Si_2O≡Si dangling bond near the Si(001)/HfSiO$_4$ interface (0.6 Å into the Si from interface 2, the lower (001) face of Si against HfSiO4, total charge 0, reaction: Si• + H2O → Si-OH + H) was studied in RPBE (remark: one path at one site in one model; the bonds that change differ from those named; the released atom ends up bonded, not free; not checked against measurements), where its energy of the transition state relative to the neutral dangling bond alone and H2O in the gas equals 0.79 eV.

Within ωB97M-V//ωB97X-D3(BJ), the electron-attachment-induced fragmentation of vapor-phase SnCl$_2$ into SnCl⁻ and neutral Cl (remark: not checked against measurements) is found to have a thermochemical threshold energy at 0 K of 2.61 eV.

The reaction [C4H12NSi]* + Ru(dmbd)(CO)3 → [C4H12NSi]Ru(dmbd)(CO)2* + CO (Ru(dmbd)(CO)3 = tricarbonyl(2,3-dimethylbutadiene)ruthenium) at a full inhibitor layer of bis(dimethylamino)dimethylsilane (bound by SiMe2(NMe2)2 + H* → SiC4H12N* + C2H7N; 0.7 per nm²) on SiOCH, modeled as methylated amorphous SiO$_2$ with 2.8 Si-CH$_3$ and 1.4 OH per nm² (1.45 nm² supercell) was studied in rev-vdW-DF2//r²SCAN+rVV10 (remark: not checked against measurements; one patch of a glass that a learned potential made; the slab may have a lower form), where its reaction energy (from the separated reactants to the adsorbed products) equals 0.72 eV and its reaction energy (from the separated reactants to the separated products) equals 0.92 eV.

Within scalar-relativistic PBE0, an isolated pair of neutral Nb and Ru atoms (lowest electronic state found, relative to the separate atoms) (remark: not checked against measurements) is found to have an interaction energy (0.3 Å apart) of 10702.1 eV, an interaction energy (0.35 Å apart) of 7298.0 eV, an interaction energy (0.4 Å apart) of 5151.3 eV, an interaction energy (0.45 Å apart) of 3613.3 eV, an interaction energy (0.5 Å apart) of 2609.3 eV and an interaction energy (0.6 Å apart) of 1473.2 eV.